When a 2D sheet of Ga$_{2}$STe is calculated with PET-MAD-S 1.6 (machine-learned potential), the highest zone-centre vibration of the computed cell is 320.9 cm⁻¹.

In experiments on bulk As (amorphous), the band gap is 1.18 eV (300 K). When a 2D sheet of alpha-arsenic (3-layer stack) is calculated with PBEsol+D3(BJ), the computed band gap is 0.00 eV.

When phosphorus on the oxygen site (P$_\text{O}$) (site 1 of 3) in potassium lanthanum tantalum oxide (KLaTa$_{2}$O$_{6}$) (No. 65) (substituted fraction x = 1/18) is calculated with DFT (PBE) (remark: doubtful: it includes the strain energy of another functional's geometry), the substitution energy is 5.39 eV.

When the (001) face of lithium nitride hydride (No. 88) (9.8 Å thick film) is calculated with DFT (LDA), the computed band gap is 0.98 eV.

When the (11-20) face of Cd$_{5}$STe$_{4}$ (No. 160) (6.7 Å thick film) is calculated with DFT (LDA), the ionization potential is 5.50 eV.

When Au$_{2}$I$_{2}$PTe$_{3}$ (No. 6) is calculated with PET-OMat-S (machine-learned potential), the formation energy is -0.10 eV/atom.

We ran PET-OMat-S (machine-learned potential) on the Ta-Co-Al-Ag compound Ta$_{2}$Co$_{4}$AlAg (No. 65) and found that its energy of mixing from TaCo2Ag and TaCo2Al in the P4/mmm structure is -2.653 meV/atom.

We ran DFT (PBE) on the (001) face of rutile molybdenum(IV) oxide (No. 136) (4.8 Å thick film) and found that its mean distance to the nearest neighbour is 1.880 Å, its distance between the film's outermost nuclei is 2.775 Å and its shortest distance between two atoms is 1.865 Å.